Simulation summary

w-AlN with Mg at 12.5% of the metal sites and charge-balancing vacancies at 4.17% of the N sites (fully relaxed Al42Mg6N46 supercell, one special quasi-random structure) was studied in DFT-LDA, where its stiffened longitudinal acoustic velocity along c equals 10.12 km s⁻¹. Within DFT (PBEsol), (Zn, Si)-codoped w-AlN with Zn on 8.33% and Si on 8.33% of cation sites ((0001) film, -2% epitaxial strain, one Al40Zn4Si4N48 SQS supercell) (remark: not checked against measurements) is found to have a stiffened longitudinal acoustic velocity along c of 10.79 km s⁻¹.